Calculated properties

compound	case	theory	remark	result
R-3c Cr2O3(01-12) on Cm AlGa3N4(010) [wurtzite (11-20)]	-	r2SCAN+rVV10	-	interface separation energy 3.11 J/m²; shortest nearest-neighbor distance across the interface 1.87 Å; interfacial dipole -0.15 eV
LaVO4(001) deposited on PbTi3O7(001)	-	r2SCAN+rVV10 with HSE06 band edges	-	valence band offset of LaVO4 with respect to PbTi3O7 -2.12 eV; conduction band offset of LaVO4 with respect to PbTi3O7 -0.29 eV
Mo(110) on ZrSiO4(100) (zircon structure)	-	r2SCAN+rVV10	this method failed a lab check: a work of adhesion's change between two substrates	work of interfacial separation per unit area 1.28 J/m²; work of adhesion Wad (at most 2γ_metal) 1.28 J/m²; Young–Dupré contact angle 128 deg
SnO(001) deposited on CaAl4O7(110)	-	r2SCAN+rVV10 with HSE06 band edges	-	valence band offset of SnO with respect to CaAl4O7 2.65 eV; conduction band offset of SnO with respect to CaAl4O7 -2.98 eV
Al0.0625Ga0.9375N/Al0.4375Ga0.5625N interface, (0001) orientation, at the in-plane lattice constant of GaN	-	HSE06 + SOC	-	conduction band offset of Al0.4375Ga0.5625N with respect to Al0.0625Ga0.9375N 0.425 eV; theoretical band gap of Al0.0625Ga0.9375N 3.346 eV; theoretical band gap of Al0.4375Ga0.5625N 4.003 eV
HfN(111)/GaN(0001) interface with C substituted for N	impurity sheet density 2.85×10¹⁴ cm⁻²	DFT-r2SCAN	the cell has a built-in field; a lone dopant may differ; an idealized interface; this method failed its lab check on Si and Ge	ΦBn 0.51 eV; p-type Schottky barrier height 1.84 eV
Sb2TeSe2(0001)/ferroelectric orthorhombic HfO2(100) interface	-	r2SCAN+rVV10	-	interface separation energy 0.35 J/m²; shortest nearest-neighbor distance across the interface 3.20 Å; interfacial dipole -0.48 eV
film of Sc5Si3 on 6H-SiC(0001)	-	r2SCAN with HSE06 band edges	this method failed its lab check	Schottky barrier to the conduction band 1.07 eV; Schottky barrier to the valence band 1.84 eV
interface between Pb3Ru and Al2O3	-	r2SCAN with HSE06 band edges	a learned potential made the glass; doubtful	Schottky barrier to the valence band 4.25 eV
Al0.375Ga0.625P/Al0.125Ga0.875P interface, (001) orientation, at the in-plane lattice constant of In0.0625Al0.9375P	-	HSE06 + SOC	-	conduction band offset of Al0.125Ga0.875P with respect to Al0.375Ga0.625P 0.116 eV; valence band offset of Al0.375Ga0.625P with respect to Al0.125Ga0.875P -0.155 eV; theoretical band gap of Al0.375Ga0.625P 2.146 eV; theoretical band gap of Al0.125Ga0.875P 2.107 eV
film of NbGa3 on Cd2SeTe(001)	-	DFT-r2SCAN	-	interface energy per unit area 1.10 J/m²
film of Sc5Si3 on Si(110)	-	DFT-r2SCAN	-	interface energy per unit area 0.72 J/m²
Pnma Sb2S3(100) on F-43m AlP(110)	-	r2SCAN+rVV10	-	interface separation energy 0.46 J/m²; shortest nearest-neighbor distance across the interface 2.38 Å; interfacial dipole -0.72 eV
Pd(100)/V2Se9(110) interface	-	r2SCAN+rVV10 with HSE06 band edges	this method failed a lab check: a barrier's change between two metals on one substrate	Schottky barrier to the conduction band 0.93 eV; Schottky barrier to the valence band 0.61 eV
Ti-terminated tetragonal perovskite-type PbTiO3(100) with a Cu3Au(111) overlayer	-	r2SCAN+rVV10	this method failed a lab check: a work of adhesion's change between two substrates	work of interfacial separation per unit area 1.08 J/m²; work of adhesion Wad (at most 2γ_metal) 1.08 J/m²; Young–Dupré contact angle 110 deg
rhombohedral trifluoride-type AlF3(01−12) with a Tl(0001) overlayer	-	r2SCAN+rVV10 with HSE06 band edges	-	Schottky barrier to the conduction band 1.32 eV